| compound | system | method | remark | initial-state oxygen 1s core-electron binding energy minus its mean value in the film without defects [eV] | defect-induced initial-state shift in the O 1s binding energy of the same atom [eV] |
|---|---|---|---|---|---|
| amorphous InGaZnO4 with a low mass density of 5.53 g cm⁻³ | O atom (bonded to 2 In and 2 Zn; 3.62 Å from the defect) at an O vacancy holding one H (charge +1; as H on metal; the missing O was bonded to 1 Ga and 2 Zn; nearest metals Ga at 1.7 Å, Zn at 1.8 Å, Zn at 2.4 Å, Zn at 3.3 Å and Zn at 3.4 Å) | r²SCAN | not checked against measurements; a learned potential made the glass; without the cell's charged background, about 0.2 eV higher per unit of positive charge; with the core hole its sign may differ | 0.16 | 0.25 |